Computed values

PBEsol run on NaAcPb2SeS3 (Immm) finished: formation energy = -1.2 eV/atom
PBEsol run on Zn3WN4 (I-42m), -1% biaxial strain in the (100) plane finished: energy relative to the unstrained cell = 1.839 meV/atom, mean in-plane stress, positive in tension = -1.970 GPa
r2SCAN run on InAl2N3 (P3m1), ε_[0001] = -1%, uniaxial finished: lowest optical phonon at the zone centre (negative if imaginary) = 111.7 cm⁻¹, mean lattice thermal conductivity at 300 K = 82.77 W/(m K), lattice thermal conductivity across the c axis at 300 K = 102.3 W/(m K), lattice thermal conductivity along the c axis at 300 K = 43.75 W/(m K), mean lattice thermal conductivity at 300 K with a single isotope of each element = 83.29 W/(m K)
r2SCAN run on CsRbAuBr (F-43m) (remark: without LO-TO splitting) finished: highest zone-center phonon = 74 cm-1
r2SCAN run on LaSc2NC2 (P-3m1) finished: lowest optical phonon at the zone centre (negative if imaginary) = 118.6 cm⁻¹
PBEsol run on LiAlTe2O8 (C2/m) finished: elastic Debye temperature = 361.1 K
WC+SOC run on Be5Hf (P6/mmm) finished: density of states within about 0.2 eV of the Fermi level = 0.255 states/eV per atom
SevenNet-0+D3(BJ) (machine-learned potential) run on CdAsO2Cl (P21/m) finished: formation energy = -1.3 eV/atom
SOGGA11 run on Sc2GeS4 (R-3m), in the unit cell of Sc2GeSe4 finished: calculated band gap = 0.0 eV
r2SCAN-L run on LaHfNi (P4/nmm) finished: formation energy = -0.3 eV/atom
PBEsol run on BaZnPH (P3m1) finished: hole mass (harmonic mean over directions) = 1.250 m_e, shear modulus (Hill average) = 40.76 GPa, Young's modulus (Hill average) = 99.11 GPa, elastic constant C11 = 131.8 GPa, elastic constant C12 = 35.24 GPa
r2SCAN run on GaSH (P-6m2) finished: density of states within about 0.2 eV of the Fermi level = 0.283 states/eV per atom, mean Fermi velocity = 6.964 10⁵ m/s
GFN1-xTB (tight binding) run on AsGa3N4 (R3m) (remark: without LO-TO splitting) finished: highest zone-center phonon = 535 cm-1
HSE06 run on In3N2P (I-4m2) finished: calculated band gap = 0.0 eV
r2SCAN run on Zr2VC3 (I4/mmm), on the lattice of Zr2TiC3 finished: density of states within about 0.2 eV of the Fermi level = 0.395 states/eV per atom, Drude plasma energy (mean over directions) = 4.173 eV, Drude plasma energy (in the basal plane) = 4.030 eV, Drude plasma energy (along c) = 4.444 eV, resistivity times mean free path, ρλ (mean over directions) = 13.64 10⁻¹⁶ Ω m², resistivity times mean free path, ρλ (in the basal plane) = 13.90 10⁻¹⁶ Ω m²
DD-RSH-CAM run on LuWN3 (P21/m) finished: calculated band gap = 2.4 eV